DFT results

We ran r²SCAN on the La-Ag-Sn compound La2AgSn3 (P3m1, #156) and found that its formation energy is -0.6 eV per atom.

We ran r²SCAN+rVV10 on the (301) surface of Cs2GeMgTe4 (I-42m, #121) and found that its specific surface energy is 0.3 J m-2.

We ran r²SCANh on the sodium gold gallium sulfide NaAu3Ga4S8 (P1, #1) and found that its static dielectric constant is 8.

When CaFe2Na3O12P3 (C2/c, #15) is calculated with HSE06, on the structure from r²SCAN+U, of the electrons alone, at long wavelengths, the refraction index is 1.637 and the optical birefringence is 0.026.

We ran Boltzmann equation in r²SCAN on AlAs2IRb2Zn (I-4m2, #119) (temperature: 300) and found that its mean κ_lat at T = 300 K obtained by solving the phonon Boltzmann equation with r2SCAN force constants is 1.51 W m⁻¹ K⁻¹, its lowest directional κ_L at 300 K (r2SCAN, phonon BTE) is 0.61 W m⁻¹ K⁻¹, its κ_L,max/κ_L,min at 300 K (r2SCAN, BTE) is 3.23, its average phonon broadening relative to mode frequency at 300 K from the BTE with the r2SCAN functional is 2.32 % and its wave-like tunneling fraction of the lattice thermal conductivity at 300 K from the Boltzmann transport equation with r2SCAN is 7.09 %.

We ran DD-r²SCANH with spin-orbit coupling on Ga2GeP4Zn (I-4, #82) and found that its energy by which the lowest direct gap exceeds the band gap with the DD-r2SCANH functional is 0.20 eV.

We ran HSE on zinc-blende AlAs (F-43m) and found that its theoretical minimum vertical gap between the valence and conduction bands is 2.87 eV. As measured, it has a smallest direct gap of 3.14 eV (zincblende, 300 K, transmission).

We ran vdW-DF-cx on Br2OTa (Pmmn, #59) and found that its energy of exfoliation is 15.0 meV/Å^2.

When the Sr-Pd-Au compound SrPd2Au4 (I4/mmm, #139) is calculated with r²SCAN, the net spin moment is 0.0 μB/atom.

When the bismuth scandium oxide BiSc2O2 (I4/mmm, #139) is calculated with r²SCAN, the net spin moment is 0.0 μB/atom.

We ran r²SCAN+rVV10 on the (110) surface of yttrium telluride Y3Te4 (Pm-3m, #221) and found that its specific surface energy is 0.7 J m-2.

We ran GGA-PBEsol on B4CN2 (I4_1/amd, #141) and found that its rigidity modulus is 276 GPa and its E is 643 GPa.

When NbZn2Ga (P42/mmc) is calculated with r²SCAN, the formation energy is -0.3 eV per atom.

We ran r²SCAN+rVV10 on the (100) surface of iridium telluride IrTe3 (Pca2_1, #29) and found that its work function is 5.0 eV.

When germanium selenide (Cmc2_1, #36) is calculated with r²SCAN+D4, the formation energy is -0.2 eV per atom. When GeSe (Pnma) is measured, the formation enthalpy is -50.3 kJ/mol (298.15 K, fluorine combustion calorimetry).

We ran r²SCAN on the niobium vanadium boride NbV4B6 (Cmmm, #65) and found that its net spin moment is 0.0 μB/atom.

When the Ti-Nb-Al compound TiNb2Al (Ama2, #40) is calculated with r²SCAN, the crystallographic density D_x is 6.30 g/cm3, the cohesive energy is 5.52 eV per atom and the N(E_F) is 1.20 per eV per atom.

When domeykite (tricopper arsenide) is calculated with r²SCAN, the crystallographic density D_x is 8.05 g/cm3, the energy above the convex hull of competing phases is 7 meV/atom, the cohesive energy is 3.63 eV per atom and the N(E_F) is 0.20 per eV per atom. Experimentally, Cu3As (I-43d) has a density of 8 g/cm³ (cubic).

When Cs2IRbS4SiSr (P2_1/c, #14) is calculated with r²SCAN, the formation energy is -1.6 eV per atom.

We ran r²SCAN on Be2AlVO6 (C2) and found that its net spin moment is 0.0 μB/atom.

When InHf4S7 (R-3m) is calculated with r²SCAN+rVV10, the atomic volume is 22 Å3/atom.

We ran r²SCAN+rVV10 on defect chalcopyrite zinc gallium selenide and found that its atomic volume is 24 Å3/atom.

When Sn2As3P (Imm2) is calculated with HSE, the net spin moment is 0.0 μB/atom.

We ran r²SCAN+rVV10 on BaKO12Sc2Sr2W2 (P-4m2, #115) and found that its bulk modulus K is 169 GPa.

We ran r²SCAN on the (120) surface of Ag2CuPSe4 (Pmn21) (remark: perhaps lowered by a distortion) and found that its specific surface energy is 0.2 J m-2.

When the titanium niobium cadmium boride Ti2NbCdB4 (P3m1, #156) is calculated with r²SCAN, the atomic volume is 11 Å3/atom.

When Gd3Na2O20VW4 (I-4, #82) is calculated with r²SCAN, the lowest optical phonon frequency is 51 1/cm.

We ran r²SCAN+U on the tantalum vanadium oxide TaVO5 (P4/n, #85) and found that its net spin moment is 0.0 μB/atom.

We ran r²SCAN+rVV10 on LuTe3 (Cmcm) and found that its spin polarization of the current (negative for minority spin) is 0.00 %, its root mean square Fermi velocity is 14.91 10⁵ m/s, its minimum plasma frequency over all directions is 0.59 eV, its ρλ figure of merit is 20.2 10⁻¹⁶ Ω m², its ρλ along the best axis is 13.0 10⁻¹⁶ Ω m² and its unscreened plasma frequency along a is 7.28 eV.

We ran HSE on AgAs2AuTe2 (P2_1, #4) (remark: without spin-orbit coupling) and found that its theoretical band-gap energy is 0.1 eV.

We ran r²SCAN+rVV10 on hafnium oxysulfide (P2_13, #198) and found that its net spin moment is 0.0 μB/atom.

When the (210) surface of ordered Cs2Ga0.5Al0.5Sb2 (Pnma, #62) is calculated with r²SCAN, the ionization potential is 3.3 eV.